Q: What does DFT (r2SCAN) give for a Si vacancy near the interface of HfO₂/SiO₂ on (001)-oriented Si (on the Si side, 1.7 Å from interface 1 (SiO₂ on the top (001) face of Si), site with 4 Si nearest neighbors) (remark: one site in one model; shallow levels aren't counted; a nearby site is lower; a lower state of another sort isn't counted; the defect moves or rebonds away from this site; includes a wider rearrangement of the stack)?
A: The most stable defect charge state with the Fermi energy at the top of the silicon valence band is 1 e and the stable charge state at the Si CBM is -1 e.

Q: What does HISS give for C on Si's site next to Ti on Si's site in beta-Si3N4 (P63/m) (net spin 1 μB at charge +1 and 0 μB at charge 0, in a metastable form at charge 0) (remark: such values missed their lab check)?
A: The luminescence band width at 0 K for capture of an electron by the defect with charge +1 is 0.67 eV.